Computed values

| Compound | Symmetry | System | Method | Remark | Result |
|---|---|---|---|---|---|
| α-quartz germanium dioxide | - | Na_Ge | DFT (r2SCAN) | this charge state isn't settled | d_NN(Na–O) at q = -3 2.30 angstrom; sodium displacement from the lattice site in the -3 charge state 0.25 angstrom |
| HfZrO4 (HZO) | P2_1 | Na_i, an ordered alloy | DD-RSH-CAM | this charge state isn't settled | d_NN(Na–O) at q = +1 1.99 angstrom; d_NN(Na–O) at q = -1 2.03 angstrom |
| anatase titanium dioxide | - | Na_Ti | hybrid DFT (HSE06) | this charge state isn't settled | d_NN(Na–O) at q = +3 2.01 angstrom; sodium displacement from the lattice site in the +3 charge state 0.52 angstrom; d_NN(Na–O) at q = +2 1.95 angstrom; sodium displacement from the lattice site in the +2 charge state 0.91 angstrom; d_NN(Na–O) at q = 0 2.02 angstrom; sodium displacement from the lattice site in the 0 charge state 0.18 angstrom |